Computed values

Crystal; Space group; System; Functional; Remark; ⁷⁵As isotropic hfcc [MHz]; ⁷⁵As anisotropic hyperfine constant b (A∥ = a + 2b) [MHz]
zinc-blende GaAs; F-43m; Zn on Ga's site next to a vacancy of As, charge +1, spin 1/2, about Cs symmetry, nucleus: As with 4 Ga at 2.45 to 2.46 Å, 6.19 Å from the atom with the most spin; hybrid DFT (HSE06); "this charge is never the stable one; the isotropic part lacks core polarization; in a test radical the isotropic part was over 25% off the all-electron value"; 28.2; 4.23